DFT-r2SCAN run on rhombohedral NbTiC (R3m), on the lattice of HfTiC finished: density of states within about 0.4 eV of the Fermi level = 0.810 states/eV per atom
DFT (LDA) run on trigonal InB7P6As2 (P3m1), -1.6% biaxial strain in the (0001) plane finished: density of states within about 0.4 eV of the Fermi level = 0.107 states/eV per atom
DFT-PBEsol run on Ba3Fe2CuO8 (Pmmm) finished: density of states within about 0.4 eV of the Fermi level = 0.274 states/eV per atom, spin polarisation near the Fermi level = -31.03 %, largest spin moment on one atom = 2.923 μB
DFT (LDA) run on tetragonal TiSnSe4 (P-42c), at 4.5 GPa finished: density of states within about 0.4 eV of the Fermi level = 0.255 states/eV per atom
DFT-r2SCAN run on rhombohedral Fe6B3N2 (R-3m), at 6 GPa finished: density of states within about 0.4 eV of the Fermi level = 0.585 states/eV per atom, spin polarisation near the Fermi level = -37.90 %, largest spin moment on one atom = 2.784 μB
DFT-PBEsol run on orthorhombic Cr2B, +2.4% biaxial strain in the (001) plane finished: density of states within about 0.4 eV of the Fermi level = 0.840 states/eV per atom, energy relative to the unstrained cell = 20.70 meV/atom, mean in-plane stress, positive in tension = 14.50 GPa
DFT-r2SCAN run on orthorhombic Al6Rh2IrCo2Ru (Pmm2), Pmm2 order with 33% unlike pairs finished: density of states within about 0.4 eV of the Fermi level = 0.251 states/eV per atom
DFT-HSE06 run on cubic In2PdRh (Pm-3m) finished: density of states within about 0.4 eV of the Fermi level = 0.401 states/eV per atom